{"compound": "As2Se3", "space_group": "C2/m, no. 12", "system": "interstitial fluorine atom (F_i)", "method": "r2SCAN+rVV10", "distance from the F atom to its nearest neighbour, As (charge +1) [Å]": 1.80, "distance from the F atom to its nearest neighbour, As (charge -1) [Å]": 1.91}
{"compound": "alpha-As2Te3", "space_group": "C2/m", "system": "F on Te's site, on the 4i site with 3 As neighbours at a mean 2.82 Å", "method": "HSE", "distance from the F atom to its nearest neighbour, As (charge +1) [Å]": 1.78, "displacement of the F atom from the lattice site (charge +1) [Å]": 1.11, "distance from the F atom to its nearest neighbour, As (charge -1) [Å]": 1.79, "displacement of the F atom from the lattice site (charge -1) [Å]": 1.19}